Simulation summary

At the ωB97X-D3(BJ) level, gaseous Cr(CO)4(SMe2)⁺ (doublet, cation of: tetracarbonyl(dimethyl sulfide)chromium) (remark: a ground state's spin is unsure) shows a shortest Cr-C distance (center to ligand) of 1.942 Å, a longest Cr-C distance (center to ligand) of 2.002 Å, a Cr-S distance of 2.321 Å, a smallest C-Cr-C angle of 90 degrees, a largest C-Cr-C angle of 178 degrees and a smallest C-Cr-S angle of 90 degrees.